{"compound": "Mg3CuCl8", "space_group": "P2/m", "method": "PBE+D3(BJ)", "cell parameter a [Å]": 5.808, "unit cell dimension b [Å]": 7.144, "c-axis lattice parameter [Å]": 6.211, "mass per unit volume [g/cm³]": 2.706, "mean nearest-neighbor separation [Å]": 2.466, "interaxial angle β in the conventional cell [degrees]": 90.36}
{"compound": "In2Fe2CSe", "space_group": "No. 99", "system": "Sb-on-Se substitution (Sb_Se), 1 in 4", "method": "PBEsol", "cell parameter a [Å]": 3.582, "c-axis lattice parameter [Å]": 8.180, "average distance from the impurity site to the 4 nearest atoms [Å]": 2.556, "volumetric strain based on volume per atom [%]": 1.070}